First-principles data

Calculations on silver lead tin oxide (Ag2PbSnO4) in P-6m2, #187 (at 12 GPa) with DFT (r2SCAN) yield a unit cell dimension a of 3.802 Å, a lattice parameter c of 9.681 Å, a volumetric mass density of 8.299 g cm⁻³, a mean nearest-neighbour (NN) spacing of 2.107 Å, a min. Sn–1NN distance of 1.926 Å and a longest Sn bond length in the first coordination shell of 1.926 Å.